Calculated properties

RbKTl2Au4Te4 (C2/m) by GGA-PBEsol -> energy of formation -0.38 eV per atom
NbZr2CN2 (Imm2) by HSE -> calculated band gap 0.00 eV
ordered Ge0.75Si0.25 (Pmma), -3% (010) biaxial strain by r²SCAN (remark: without LO-TO splitting) -> top optical phonon 426 cm⁻¹
Na4BaSb2 (R-3m), same cell size and shape as Na4BaAs2 by HSE (remark: without LO-TO splitting) -> top optical phonon 249 cm⁻¹
HfSeTe (P3m1), uniaxial strain ε = +2.4% along [11-20] by mBEEF -> calculated band gap 0.00 eV
Mg3Cu2In (P4/mmm), +1.5% biaxial strain in the (001) plane, other dimensions held by MS0 -> density of states within about 0.2 eV of the Fermi level 0.294 states/eV per atom
L12 Pt3Al, -1.6% (110) biaxial strain by HSE -> volume 14.4 Å³ per atom
Ag2HgSiS2Se2 (C2) by HSE (remark: without LO-TO splitting) -> top optical phonon 505 cm⁻¹